First-principles data

a-In-Zn-O (cation ratio In:Zn = 1:3), Zn atom (bonded to 5 O; to 4 O without the defect; 2.68 Å from the defect) at interstitial H (charge -1; as a hydroxyl; nearest metals Zn at 2.0 Å, Zn at 2.2 Å, Zn at 2.6 Å, In at 2.6 Å and Zn at 2.7 Å) by DFT (r2SCAN) (remark: such values missed their lab check; a learned potential made the glass; it may ionize in a larger cell; metals trap two of the electrons, and in HSE06 such forms are almost never as stable as charge +1) => ⁶⁷Zn quadrupole coupling constant (C_Q) -10.5 MHz, quadrupole asymmetry parameter η 0.87
amorphous InGaZnO4 with a low mass density of 4.75 g cm⁻³, Zn atom (bonded to 4 O; 2.43 Å from the defect) at interstitial H (charge -1; as a hydroxyl; nearest metals Zn at 2.4 Å, Zn at 2.4 Å, Zn at 2.5 Å, Zn at 2.5 Å and Ga at 2.6 Å) by DFT (r2SCAN) (remark: such values missed their lab check; a learned potential made the glass; it may ionize in a larger cell; metals trap two of the electrons, and in HSE06 such forms are almost never as stable as charge +1) => ⁶⁷Zn quadrupole coupling constant (C_Q) -20.4 MHz, quadrupole asymmetry parameter η 0.25
amorphous In-Ga-Zn oxide (In:Ga:Zn = 1:3:6), Zn atom (bonded to 4 O at 1.98 to 2.08 Å), defect-free, quenched sample 3 by r2SCAN with semicore states (remark: such values missed their lab check; a learned potential made the glass) => ⁶⁷Zn quadrupole coupling constant (C_Q) -19.5 MHz
a-InGaZnO (In:Ga:Zn = 1:1:2), Zn atom (bonded to 4 O; 3.73 Å from the defect) at an O vacancy holding two H (charge +2; as one H on metal and a hydroxyl; the missing O was bonded to 3 In and 1 Zn; nearest metals Zn at 1.9 Å, In at 2.0 Å, In at 2.3 Å, In at 2.9 Å and Zn at 3.7 Å) by DFT (r2SCAN) (remark: such values missed their lab check; a learned potential made the glass) => ⁶⁷Zn quadrupole coupling constant (C_Q) -36.6 MHz, quadrupole asymmetry parameter η 0.69
amorphous In-Ga-Zn oxide (In:Ga:Zn = 5:1:3), Zn atom (bonded to 4 O; 2.24 Å from the defect) at interstitial H (charge +1; as a hydroxyl; nearest metals Zn at 2.2 Å, Ga at 2.4 Å, In at 2.5 Å, In at 2.8 Å and In at 2.9 Å) by DFT (r2SCAN) (remark: such values missed their lab check; a learned potential made the glass) => ⁶⁷Zn quadrupole coupling constant (C_Q) 19.2 MHz, quadrupole asymmetry parameter η 0.54
a-InGaZnO (In:Ga:Zn = 1:1:4), Zn atom (bonded to 4 O; 2.36 Å from the defect) at an O vacancy holding two H (charge +2; as one H on metal and a hydroxyl; the missing O was bonded to 2 Ga and 1 Zn; nearest metals Ga at 1.8 Å, Zn at 1.9 Å, Ga at 2.0 Å, Ga at 3.2 Å and Ga at 3.4 Å) by DFT (r2SCAN) (remark: such values missed their lab check; a learned potential made the glass) => ⁶⁷Zn quadrupole coupling constant (C_Q) -15.1 MHz, quadrupole asymmetry parameter η 0.73
amorphous In-Zn oxide (In:Zn = 1:1), Zn atom (bonded to 4 O; 2.09 Å from the defect) at an O vacancy holding one H (charge +1; as H on metal; the missing O was bonded to 2 In and 1 Zn; nearest metals In at 2.0 Å, Zn at 2.1 Å, In at 2.2 Å, In at 3.1 Å and Zn at 3.7 Å) by HSE06 on r2SCAN geometries (remark: such values missed their lab check; a learned potential made the glass) => ⁶⁷Zn quadrupole coupling constant (C_Q) -24.5 MHz
a-InGaZnO (In:Ga:Zn = 5:1:6), Zn atom (bonded to 4 O; 3.44 Å from the defect) at interstitial H (charge -1; as H on metal; nearest metals Zn at 1.7 Å, In at 2.0 Å, In at 2.6 Å, Zn at 3.0 Å and Ga at 3.1 Å) by DFT (r2SCAN) (remark: such values missed their lab check; a learned potential made the glass; usually not the lowest form at this charge) => ⁶⁷Zn quadrupole coupling constant (C_Q) -16.9 MHz, quadrupole asymmetry parameter η 0.69
a-InGaZnO (In:Ga:Zn = 1:2:1), Zn atom (bonded to 4 O at 1.91 to 2.10 Å), quenched structure 2, no defects by DFT (r2SCAN) (remark: such values missed their lab check; a learned potential made the glass) => ⁶⁷Zn quadrupole coupling constant (C_Q) 19.9 MHz, quadrupole asymmetry parameter η 0.75